Within DFT (r2SCAN), interstitial Na in beta-Ga2O3 (C2/m) (in the lowest form on its migration path) (remark: not checked against measurements) is found to have a relaxation volume in charge state +1 with the Fermi level at the valence band maximum of 11.3 Å³ and a trace of the relaxation volume tensor for q = +1, E_F at the CBM of 18.6 Å³.